PET-MAD-S 1.6 (machine-learned potential) run on AlIn3Sc2N6 in Amm2, No. 38, +3% uniaxial strain along [010], other dimensions held finished: strain energy Es = 9.359 meV atom⁻¹, uniaxial tensile stress (negative in compression) = 8.065 GPa
DFT-PBE run on NiCoO2 in R-3m, No. 166, +2.4% biaxial strain in the (11-20) plane, other dimensions held (remark: doubtful) finished: strain energy Es = 13.63 meV atom⁻¹
Tersoff (force field) run on 2H-Si0.5Ge0.5, +4.5% biaxial strain in the (0001) plane, other dimensions held finished: strain energy Es = 53.01 meV atom⁻¹, mean in-plane normal stress in the tension-positive convention = 8.032 GPa
DFT (LDA) run on PbSn2Si in Pmm2, No. 25, +1.5% biaxial strain in the (001) plane finished: strain energy Es = 3.365 meV atom⁻¹, mean in-plane normal stress in the tension-positive convention = 1.155 GPa
DFT-PBE run on ordered Si0.5Sn0.5 in R-3m, No. 166, +1% biaxial strain in the (11-20) plane finished: strain energy Es = 2.074 meV atom⁻¹, mean in-plane normal stress in the tension-positive convention = 1.170 GPa
PBE+D3(BJ) run on cubic Cs3Sb, +0.8% biaxial strain in the (110) plane finished: strain energy Es = 0.489 meV atom⁻¹, mean in-plane normal stress in the tension-positive convention = 0.201 GPa
PET-OMat-S (machine-learned potential) run on HfKCsF6 in P3m1, No. 156, +2.4% biaxial strain in the (0001) plane, other dimensions held finished: strain energy Es = 3.257 meV atom⁻¹, mean in-plane normal stress in the tension-positive convention = 1.058 GPa
PET-OMat-S (machine-learned potential) run on WZr2HfF12 in R-3m, No. 166, +1.5% uniaxial strain along [1-100], other dimensions held finished: strain energy Es = 1.513 meV atom⁻¹, uniaxial tensile stress (negative in compression) = 1.840 GPa
PET-MAD-S 1.6 (machine-learned potential) run on VNb3Ta2N6 in P3m1, No. 156, +2% uniaxial strain along [1-100] finished: strain energy Es = 6.467 meV atom⁻¹, uniaxial tensile stress (negative in compression) = 9.680 GPa
PET-MAD-S 1.6 (machine-learned potential) run on rock-salt LiCl in Fm-3m, -1% biaxial strain in the (001) plane finished: strain energy Es = 0.751 meV atom⁻¹, mean in-plane normal stress in the tension-positive convention = -0.729 GPa
EAM (force field) run on NiPt2Co in Cm, No. 8, -1.5% uniaxial strain along [100] finished: strain energy Es = 1.734 meV atom⁻¹, uniaxial tensile stress (negative in compression) = -2.915 GPa
DFT-PBE run on SnPb4S4Se in R3m, No. 160, -2.4% biaxial strain in the (11-20) plane finished: strain energy Es = 10.24 meV atom⁻¹, mean in-plane normal stress in the tension-positive convention = -2.553 GPa
PET-OMAD-S (machine-learned potential) run on As, sheet, -2% biaxial strain in its plane finished: strain energy Es = 6.203 meV atom⁻¹, avg. in-plane σ2D (tension > 0) = -1.311 N/m
DFT (LDA) run on Zn3LuPAs2 in P-6m2, No. 187, -0.5% uniaxial strain along [0001] finished: strain energy Es = 0.369 meV atom⁻¹, uniaxial tensile stress (negative in compression) = -0.910 GPa
DFT-r2SCAN run on NbP in I4_1md, No. 109, -1.6% uniaxial strain along [110] finished: strain energy Es = 5.090 meV atom⁻¹, uniaxial tensile stress (negative in compression) = -6.240 GPa
DFT-PBE run on rhombohedral TiBaO3, -3% biaxial strain in the (0001) plane finished: strain energy Es = 24.19 meV atom⁻¹, mean in-plane normal stress in the tension-positive convention = -9.952 GPa
non-SCC DFTB (tight binding) run on beta-cristobalite SiO2 in I-42d, No. 122, -0.5% biaxial strain in the (001) plane finished: strain energy Es = 0.085 meV atom⁻¹, mean in-plane normal stress in the tension-positive convention = -0.188 GPa
PBE+D3 run on ZnSiN2 in P3m1, No. 156, +3.6% biaxial strain in the (0001) plane finished: strain energy Es = 30.76 meV atom⁻¹, mean in-plane normal stress in the tension-positive convention = 12.26 GPa
DFT-PBEsol run on Zr4CAs4 in I4/mmm, +4.5% biaxial strain in the (001) plane finished: strain energy Es = 41.26 meV atom⁻¹, mean in-plane normal stress in the tension-positive convention = 5.745 GPa
DFT-PBE run on Sn3Si4Ge7 in R3m, No. 160, -1.6% biaxial strain in the (0001) plane finished: strain energy Es = 6.069 meV atom⁻¹, mean in-plane normal stress in the tension-positive convention = -2.361 GPa
CHGNet 0.3.0 (machine-learned potential) run on TiO2(B), +2.4% uniaxial strain along [001] finished: strain energy Es = 3.159 meV atom⁻¹, uniaxial tensile stress (negative in compression) = 3.347 GPa
rigid-ion Morse (force field) run on GeSi3O8 in Pmmm, +1.5% shear strain between [001] and [100] finished: strain energy Es = 0.651 meV atom⁻¹, shear stress = 1.647 GPa
DFT-PBEsol run on Ge2Bi2Te5 in Cm, No. 8, +1.5% uniaxial strain along [100] finished: strain energy Es = 1.100 meV atom⁻¹, uniaxial tensile stress (negative in compression) = 0.815 GPa
PET-OMAD-S+D3(BJ) (machine-learned potential) run on BiSb7Te12 in R3m, No. 160, +1% biaxial strain in the (0001) plane finished: strain energy Es = 0.902 meV atom⁻¹, mean in-plane normal stress in the tension-positive convention = 0.455 GPa